mBEEF gives BaMg2P2O8 (space group P-3) a mean electron effective mass of 0.57 m_e.
r2SCAN+rVV10 gives monoclinic nickel thioindate (space group C2/m, #12) a mean electron effective mass of 0.21 m_e.
r2SCAN+rVV10 predicts that triclinic Pt$_2$Se$_2$ClF$_3$ (space group P1, #1) (remark: doubtful) has a mean electron effective mass of 0.84 m_e.
N12 predicts that tetragonal MgIn$_2$SnN$_4$ (space group I$\bar{4}$2m, #121) has a mean electron effective mass of 0.06 m_e.
DFT (PBEsol) predicts that monoclinic Cs$_2$SrZn$_2$Se$_2$S$_2$ (space group C2/m, #12) has a mean electron effective mass of 0.24 m_e.
mBJ predicts that orthorhombic HgPbSe$_2$ (space group Pmc2$_1$, #26) has a mean electron effective mass of 0.58 m_e.
TASK gives ordered In₀.₂Ga₀.₂Al₀.₆N (space group Imm2) a mean electron effective mass of 0.29 m_e.
optPBE-vdW gives tetragonal Sr$_4$PBiO (space group I4mm, #107) a mean electron effective mass of 0.26 m_e.
r2SCAN meta-GGA predicts that monoclinic BaCuBiSe$_3$ (space group P2$_1$/m, #11) has a mean electron effective mass of 0.31 m_e.
r2SCAN meta-GGA predicts that rhombohedral YScIn$_2$N$_4$ (space group R$\bar{3}$m, #166) (remark: doubtful) has a mean electron effective mass of 0.22 m_e.
DFT (PBEsol) predicts that tetragonal CsMgAs (space group P4/nmm, #129) has a mean electron effective mass of 0.38 m_e.
WC predicts that tetragonal Rb$_2$TaSI$_5$ (space group I4mm, #107) (remark: doubtful) has a mean electron effective mass of 0.86 m_e.